According to LAK on r2SCAN geometries, a Zn atom (neighbours O at 1.90, 1.92, 1.95 and 2.12 Å; nearest metal Zn at 2.82 Å; 2.53 Å from the defect) at interstitial H (charge +1; as a hydroxyl; nearest metals Zn at 2.4 Å, Zn at 2.5 Å, In at 2.6 Å, Ga at 2.9 Å and In at 3.0 Å) in a-InGaZnO₄ (cooling rate 3 K/ps) (remark: such values missed their lab check; a learned potential made the glass; includes a lasting rearrangement of the glass) has a ⁶⁷Zn NMR quadrupolar coupling parameter C_Q of 26.7 MHz and an EFG asymmetry parameter η of 0.48.